1. gaseous SiBr2Cl2, 10 Pa in 100 Pa of N2: unimolecular rate theory on ωB97M(2)//PBE0-D3(BJ) (remark: the same calculation in ωB97M-V missed its lab check on main-group rates) upper-limit log10 k$_{tot}$ (k$_{tot}$ in s⁻¹), single-step unimolecular dissociation, all channels, 100 °C -36.1, upper-limit log10 k$_{tot}$ (k$_{tot}$ in s⁻¹), single-step unimolecular dissociation, all channels, 200 °C -25.2, upper-limit log10 k$_{tot}$ (k$_{tot}$ in s⁻¹), single-step unimolecular dissociation, all channels, 300 °C -18.3, upper-limit log10 k$_{tot}$ (k$_{tot}$ in s⁻¹), single-step unimolecular dissociation, all channels, 400 °C -13.5
2. gaseous SiH3OC(CF3)(CHC(CF3)(O)), 10 Pa mixed with 100 Pa of N$_2$: unimolecular rate theory on ωB97M-V//PBE0-D3(BJ) (remark: this method missed its lab check on main-group rates; faster routes may be missing) upper-limit log10 k$_{tot}$ (k$_{tot}$ in s⁻¹), single-step unimolecular dissociation, all channels, 100 °C -8.0, upper-limit log10 k$_{tot}$ (k$_{tot}$ in s⁻¹), single-step unimolecular dissociation, all channels, 200 °C -3.0, upper-limit log10 k$_{tot}$ (k$_{tot}$ in s⁻¹), single-step unimolecular dissociation, all channels, 300 °C 0.3, upper-limit log10 k$_{tot}$ (k$_{tot}$ in s⁻¹), single-step unimolecular dissociation, all channels, 400 °C 2.6, lower bound on the temperature at which the total one-step unimolecular decomposition rate reaches 0.01 s⁻¹ 225 °C
3. gaseous WOI2, 10 Pa in 100 Pa of N2: unimolecular rate theory on CCSD(T)//PBE0-D3(BJ) (remark: the same calculation in ωB97M-V missed its lab check on main-group rates) upper-limit log10 k$_{tot}$ (k$_{tot}$ in s⁻¹), single-step unimolecular dissociation, all channels, 100 °C -30.8, upper-limit log10 k$_{tot}$ (k$_{tot}$ in s⁻¹), single-step unimolecular dissociation, all channels, 200 °C -21.7, upper-limit log10 k$_{tot}$ (k$_{tot}$ in s⁻¹), single-step unimolecular dissociation, all channels, 300 °C -15.9, upper-limit log10 k$_{tot}$ (k$_{tot}$ in s⁻¹), single-step unimolecular dissociation, all channels, 400 °C -11.8
4. gaseous Ir(hfac)(CO)2, 10 Pa in 100 Pa of N2, hfac: hexafluoroacetylacetonate: unimolecular rate theory on CCSD(T)//PBE0-D3(BJ) (remark: the same calculation in ωB97M-V missed its lab check on main-group rates) upper-limit log10 k$_{tot}$ (k$_{tot}$ in s⁻¹), single-step unimolecular dissociation, all channels, 100 °C -21.4, upper-limit log10 k$_{tot}$ (k$_{tot}$ in s⁻¹), single-step unimolecular dissociation, all channels, 200 °C -13.0, upper-limit log10 k$_{tot}$ (k$_{tot}$ in s⁻¹), single-step unimolecular dissociation, all channels, 300 °C -7.5, upper-limit log10 k$_{tot}$ (k$_{tot}$ in s⁻¹), single-step unimolecular dissociation, all channels, 400 °C -3.6, lower bound on the temperature at which the total one-step unimolecular decomposition rate reaches 0.01 s⁻¹ 455 °C